DFT results

* Pt₅PdCu₄ (space group No. 123), (110) face, 7.7-Å-thick slab: r²SCAN surface energy 1.95 J/m2
* GaAl₂P₃ (space group No. 157), (101̄0) face, 17.3-Å-thick slab: PBEsol surface energy 0.84 J/m2
* BaAl2O4 (space group P21/m): WC (remark: doubtful) hole mass (harmonic mean over directions) 2.092 m_e
* ordered LiTe₀.₅S₁.₅ (space group No. 14), (010) face, 11.3-Å-thick slab: PBEsol mean distance to the nearest neighbour 2.400 Å, distance between the film's outermost nuclei 9.478 Å, shortest distance between two atoms 2.282 Å
* chalcopyrite CuBSe₂: HSE06 theoretical widest gap near the Fermi level 2.426 eV, theoretical gap between filled and empty levels 2.426 eV
* manganese(II) telluride (MnTe) (space group No. 119): vdW-DF-C09 theoretical widest gap near the Fermi level 1.098 eV, theoretical gap between filled and empty levels 1.098 eV [experiment: MnTe (NiAs type, P63/mmc): band gap = 1.27 eV]
* Ba₆Ni₅O₁₅ (space group No. 155), substitutional iron impurity at the nickel site (site 3 of 3), substitution level 1/5: TASK net spin moment of the cell 4.003 μB, largest spin moment on one atom 2.214 μB
* Fe₂Co (space group No. 187), substitutional palladium impurity at the cobalt site, substitution level 1/18: r²SCAN+rVV10 (remark: doubtful: the cells may be in different spin or electronic states, so their differences needn't come from the stated change) substitution energy -23.97 eV
* Ta₄FeRh (space group No. 124): PBEsol density of states within about 0.4 eV of the Fermi level 0.945 states/eV per atom, shear modulus (Hill average) 64.45 GPa, Young's modulus (Hill average) 177.4 GPa, elastic constant C11 336.6 GPa, elastic constant C12 218.2 GPa, elastic constant C13 165.0 GPa
* Ti₃Pt₂NiGe₃ (space group No. 156): r²SCAN+rVV10 electron effective mass 1.93 m_e
* ordered In₀.₈Ga₀.₂P₀.₈As₀.₂ (space group No. 44), (100) face, 4.1-Å-thick slab: TM electron affinity 3.85 eV
* ScPt3Ga3 (space group R-3), (0001) surface, 11.7 Å film: PBEsol density of states within about 0.2 eV of the Fermi level 0.285 states/eV per atom
* CaMgY₂ (space group No. 123), (110) face, 10.6-Å-thick slab: r²SCAN surface energy 0.85 J/m2
* MgLa2O4 (space group Cmce), (110) surface, 12.5 Å film: LDA (remark: doubtful: it includes the strain energy of another functional's geometry) surface energy 1.47 J/m2
* Hf2TiMoN2 (space group Amm2): LDA density of states within about 0.2 eV of the Fermi level 0.549 states/eV per atom
* Ti₂TaNbC₃ (space group No. 160), (112̄0) face, 6.2-Å-thick slab: r²SCAN mean distance to the nearest neighbour 2.052 Å, distance between the film's outermost nuclei 4.740 Å, shortest distance between two atoms 2.002 Å
* Cs6GaBAs4 (space group C2): HSE06 theoretical band gap 1.96 eV
* PtCo₂RuAl₄ (space group No. 139): r²SCAN (remark: doubtful: the cell and its end members may not have kept one structure) energy of mixing from PtCo3Al4 and PtRu3Al4 in the P4/mmm structure -20.79 meV/atom
* Mg2Pd9Au (space group P4/mmm), neutral Mg-on-Pd antisite (site 1 of 4), 24-atom cell: r²SCAN+SOC density of states within about 0.4 eV of the Fermi level 0.721 states/eV per atom
* BaOsTeO₆ (space group No. 149), neutral oxygen vacancy, 27 atoms per supercell, pure elements as reference: r²SCAN formation energy 3.38 eV
* Ti3Cu3O (space group Fd-3m), Ag substituting for Ti, 1 in 12: SevenNet-l3i5 (machine-learned potential) substitution energy 1.40 eV
* Hf4GaAsN2 (space group P-6m2): PBEsol (remark: without LO-TO splitting) highest zone-center phonon 517 cm-1
* MgRhNiIn (space group No. 216), (110) face, 4.4-Å-thick slab: HSE06 (remark: doubtful: it includes the strain energy of another functional's geometry) surface energy 1.31 J/m2
* TiCu₂Ag₂Al (space group No. 38): LDA (remark: doubtful: it includes the strain energy of another functional's geometry) formation energy -0.12 eV/atom
* BaSr2S3 (space group Immm), Sc substituting for Sr, 1 in 10: r²SCAN substitution energy 1.82 eV
* Sc₃C₂Sb (space group No. 194): r²SCAN lattice constant a 3.358 Å, lattice constant c 20.34 Å
* TiPtAu (space group No. 107), (110) face, 4.7-Å-thick slab: r²SCAN surface energy 1.49 J/m2
* Mg₂Pb₅S₅Se₂ (space group No. 8): HSE06 theoretical widest gap near the Fermi level 0.607 eV, theoretical gap between filled and empty levels 0.607 eV
* Mn₃GeC (space group No. 166), substitutional lead impurity at the germanium site, substitution level 1/7: LDA density of states within about 0.4 eV of the Fermi level 0.819 states/eV per atom, spin polarisation near the Fermi level -32.50 %, net spin moment of the cell 67.84 μB, largest spin moment on one atom 3.445 μB
* Hg₅Zn₂Se₇ (space group No. 1), substitutional antimony impurity at the selenium site (site 2 of 4), substitution level 1/14: HSE06 theoretical gap between filled and empty levels 0.000 eV
* ordered Mg₀.₅Zn₀.₅O (space group No. 115), neutral magnesium vacancy, 32-atom simulation cell: GW (G0W0 from r²SCAN) theoretical gap between filled and empty levels 1.724 eV
* Ti3Rh2Pd (space group P4/mmm), (110) surface, 8.2 Å film: MS1 density of states within about 0.2 eV of the Fermi level 1.061 states/eV per atom